Q: What does DFT-r2SCAN give for the head-to-tail 90° domain wall on (011) in polar orthorhombic (Pca21) ZrO2 (a twin that exchanges b and c, by the operation (a,c,-b)) (remark: not checked against measurements)?
A: The areal energy density of the domain wall is 524.2 mJ/m², the areal energy barrier for the whole domain wall to move by one step, oxygen not leaving its cation tetrahedron is 95.2 mJ/m² and the polarization change across the domain wall, O staying in its cation tetrahedron is 73.1 μC/cm².

Task: estimate the r2SCAN-D4//ωB97X-D3(BJ) result for the gas-phase dissociative electron attachment e⁻ + YCl2(OMe) → YCl2⁻ + OCH3 (remark: not checked against measurements).
Answer: thermochemical threshold Eth(0 K) 3.67 eV

Q: What does binary-encounter-Bethe (BEB) theory on Hartree-Fock orbitals with an ωB97M-V threshold give for gaseous Mg(NEtMe)(OH) (name: (ethylmethylamido)(hydroxo)magnesium) (remark: not checked against measurements)?
A: The electron-impact ionisation rate coefficient for Maxwellian electrons at kT = 2 eV is 7e-16 m³/s, the electron-impact ionisation rate coefficient for Maxwellian electrons at kT = 3 eV is 4.1e-15 m³/s, the electron-impact ionisation rate coefficient for Maxwellian electrons at kT = 5 eV is 2.2e-14 m³/s and the electron-impact ionisation rate coefficient for Maxwellian electrons at kT = 10 eV is 1.1e-13 m³/s.

Q: What does DFT-r2SCAN give for the fcc Ir(111) / CsCl-type IrAl(110) junction (listed from the bottom up, matched at 15:8 surface cells, strained by up to 1.9%, close-packed rows parallel) (remark: an idealized interface)?
A: The lower iridium net Bader charge per unit area is -4.9 e/nm² and the net areal Bader charge of the upper IrAl layer is 4.9 e/nm².